| Formula | System | Functional | Remark | Result |
|---|---|---|---|---|
| GaN(0001) with 0.75 ML OH + 0.25 ML H2O on the surface Ga atoms | reaction O-H* + MoF6 → O-MoF5* + HF, cell footprint 1.05 nm² | rev-vdW-DF2//r2SCAN+rVV10 | r2SCAN+rVV10 missed its lab check on barriers; a higher saddle may lie on the way; includes a surface proton's move; the polar slab has an unscreened field; the slab has a lower form | activation barrier (from the adsorbed state) 0.53 eV |
| α-cristobalite SiO2(101) with 4.9 single silanols per nm² | reaction O-H* + RuCp2 → O-Ru(C5H5)* + CpH (RuCp2 = bis(cyclopentadienyl)ruthenium), 1.63 nm² cell, gas at 10 Pa | transition-state theory on HSE06-D3(BJ)//r2SCAN+rVV10 | not checked against measurements | Arrhenius activation energy of desorption of the gaseous product (250 °C) 1.51 eV; log10 of the rate constant of desorption of the gaseous product in s⁻¹ (250 °C) 4.1 |
| clean W(110) surface | reaction AlEt3 → C6H14Al* + H* (by C-H scission; AlEt3 = triethylaluminium) at a full inhibitor layer of aniline (bound by aniline → C6H6N* + ½ H2; 2.7 per nm²), cell footprint 1.48 nm² | r2SCAN+rVV10 | an unconfirmed saddle; the inhibitors move aside, over an unknown barrier | Bader charge of the reacting W atom at the transition state 0.26 e; Bader charge of the reacting C atom at the transition state -0.62 e; Bader charge of the reacting H atom at the transition state -0.25 e |
| clean Cu(100) surface | reaction [C4H9S]* + MoCl5 → Cl* + [C4H9S]MoCl4 at a full inhibitor layer of butanethiol (bound by BuSH → C4H9S* + ½ H2; 5.9 per nm²), less one molecule per cell,, cell footprint 1.01 nm² | optB88-vdW//r2SCAN+rVV10 | not checked against measurements; the reference layer relaxed to a lower form; the top may be a constrained point on the way into the layer | transition-state energy (relative to the separated reactants) -1.36 eV |
| clean Co(0001) surface | reaction Hf(OiPr)4 → C12H27HfO4* + H* (by C-H scission; Hf(OiPr)4 = tetraisopropoxohafnium), cell footprint 1.47 nm² | r2SCAN+rVV10 | not checked against measurements | reaction energy (from the separated reactants to the adsorbed products) -2.15 eV |
| Mo native oxide, modeled as a-MoO3 with 4.1 OH/nm² | reaction [C4H9O3P]H* + Ru(EtCp)2 → [C4H9O3P]Ru(EtCp)* + EtCpH (Ru(EtCp)2 = bis(ethylcyclopentadienyl)ruthenium) at a full inhibitor layer of butylphosphonic acid (bound by BuPO3H2 + OH* → PC4H10O3* + H2O; 3.4 per nm²), cell footprint 1.46 nm² | HSE06-D3(BJ)//r2SCAN+rVV10 | not checked against measurements; its electronic state is in doubt; may be too low, as electrons probably enter the slab's coarsely sampled conduction band; one patch of a glass that a learned potential made | transition-state energy (relative to the separated reactants) 2.06 eV; activation barrier (from the adsorbed state) 2.68 eV; reaction energy (from the separated reactants to the separated products) 2.60 eV |
| amorphous HfO2 with 6.7 OH per nm² | reaction O-H* + HfCl4 → O-HfCl3* + HCl at a full inhibitor layer of butyltrihydroxysilane (bound by Si(nBu)(OH)3 + OH* → SiC4H11O3* + H2O; 4.2 per nm²), less one molecule per cell,, 1.19 nm² cell, gas at 10 Pa | transition-state theory on rev-vdW-DF2//r2SCAN+rVV10 | not checked against measurements; from a constrained structure, not a true saddle; one patch of a glass that a learned potential made; the reference layer relaxed to a lower form; with estimated vibrations | Arrhenius activation energy of the reaction from the adsorbed state (250 °C) 1.30 eV; log10 of the rate constant of the reaction from the adsorbed state in s⁻¹ (250 °C) -0.3; log10 of the reaction probability per collision (250 °C) -4.4 |
| clean Ir(111) surface | tricarbonyl(trimethylenemethane)ruthenium adsorbed on a full inhibitor layer of aniline (bound by aniline → aniline*; 1.3 per nm²), cell footprint 1.59 nm² | rev-vdW-DF2//r2SCAN+rVV10 | not checked against measurements | molecular adsorption energy (negative if bound) -0.64 eV |
| amorphous Si3N4 bearing 4.3 fluorine atoms and 4.3 NH groups per square nanometer | reaction F* + Hf(OtBu)4 → OtBu* + HfF(OtBu)3 (Hf(OtBu)4 = tetrakis(tert-butoxo)hafnium), cell footprint 1.16 nm² | r2SCAN+rVV10 | its edge-sharing tetrahedra may be unusually reactive; one patch of a glass that a learned potential made; the slab has a lower form | length of the new O-Si bond in the product 1.61 Å |
| clean Ru(0001) surface | bis(ethylcyclopentadienyl)ruthenium adsorbed on a full inhibitor layer of chlorotrimethylsilane (bound by SiMe3Cl → SiC3H8Cl* + ½ H2; 2.5 per nm²), less one molecule per cell,, in-plane cell area 1.57 nm², pressure of the gas 10 Pa | transition-state theory on rev-vdW-DF2//r2SCAN+rVV10 | not checked against measurements; a better pose may have been missed; the inhibitors move aside, over an unknown barrier; with estimated vibrations | log10 of the equilibrium fractional coverage by the intact molecule, ignoring reactions (250 °C) -9.1 |
| Si0.5Ge0.5(100)-(2×1) slab with one H adsorbed on each atom of the surface dimers | reaction RuCp2 → Ru(C5H5)* + C5H5* (RuCp2 = bis(cyclopentadienyl)ruthenium), cell footprint 1.22 nm² | rev-vdW-DF2//r2SCAN+rVV10 | not checked against measurements; one random arrangement of the alloy; other bonds change too | reaction energy (from the separated reactants to the adsorbed products, with the surface annealed) 1.40 eV |
| amorphous Si2N2O substrate exposing 1.7 NH2, 3.4 OH and 3.4 NH sites per square nanometer | tetrakis(tert-butoxo)hafnium adsorbed, cell footprint 1.18 nm² | optB88-vdW//r2SCAN+rVV10 | not checked against measurements; a lower, reacted state exists; crowded by its periodic images; one patch of a glass that a learned potential made; the slab has a lower form | molecular adsorption energy (negative if bound) -1.61 eV |
| clean Pt(111) surface | reaction Ru(acac)3 → C15H20O6Ru* + H* (by C-H scission; Ru(acac)3 = tris(acetylacetonato)ruthenium), in-plane cell area 1.67 nm², pressure of the gas 10 Pa | transition-state theory on r2SCAN+rVV10 | this method missed its lab check on sticking probabilities; assumes that the H is carried off; its electronic state is in doubt; the adsorbed molecule has a nearly broken bond | log10 of the net rate per site in s⁻¹, ignoring competing reactions (150 °C) -2.4; log10 of the net rate per site in s⁻¹, ignoring competing reactions (250 °C) 0.3; log10 of the net rate per site in s⁻¹, ignoring competing reactions (350 °C) 2.2; log10 of the net rate per site in s⁻¹, ignoring competing reactions (450 °C) 3.4 |
| clean TiN(100) | Mo(CO)6 adsorbed on a full inhibitor layer of 1-hexyne (bound by BuCCH → C6H9* + ½ H2; 5.6 per nm²), less one molecule per cell,, cell footprint 1.78 nm² | transition-state theory on optB88-vdW//r2SCAN+rVV10 | not checked against measurements; with estimated vibrations | Arrhenius activation energy of molecular desorption (250 °C) 0.68 eV; log10 of the rate constant of molecular desorption in s⁻¹ (150 °C) 8.3; log10 of the rate constant of molecular desorption in s⁻¹ (250 °C) 9.9; log10 of the rate constant of molecular desorption in s⁻¹ (350 °C) 10.9 |
| clean Mo(110) surface | reaction [C4H9S]* + Si(OH)(OtBu)3 → OH* + [C4H9S]Si(OtBu)3 (Si(OH)(OtBu)3 = tris(tert-butoxy)(hydroxy)silane) at a full inhibitor layer of butanethiol (bound by BuSH → C4H9S* + ½ H2; 5.9 per nm²), in-plane cell area 1.54 nm², pressure of the gas 10 Pa | transition-state theory on r2SCAN+rVV10 | not checked against measurements; a surface atom is drawn up, over an unknown barrier; an inhibitor lifts off the surface, over an unknown barrier; from a constrained structure, not a true saddle; with estimated vibrations | Arrhenius activation energy of the reaction from the adsorbed state (250 °C) 9.01 eV; log10 of the prefactor of the reaction from the adsorbed state in s⁻¹ (250 °C) 12.2; log10 of the rate constant of the reaction from the adsorbed state in s⁻¹ (250 °C) -74.7; log10 of the reaction probability per collision (250 °C) -89.2 |
| amorphous Al2O3 with 7.2 OH/nm² | reaction O-[C3H9Si]* + InMe3 → O-InMe2* + [C3H9Si]Me (InMe3 = trimethylindium) at a full inhibitor layer of (dimethylamino)trimethylsilane (bound by SiMe3(NMe2) + H* → SiC3H9* + C2H7N; 2.7 per nm²), less one molecule per cell,, cell footprint 1.11 nm² | r2SCAN+rVV10 | not checked against measurements; one patch of a glass that a learned potential made; the slab has a lower form | transition-state energy (relative to the separated reactants) 2.09 eV; activation barrier (from the adsorbed state) 3.41 eV; reaction energy (from the separated reactants to the adsorbed products) -0.42 eV; reaction energy (from the separated reactants to the separated products) 0.15 eV |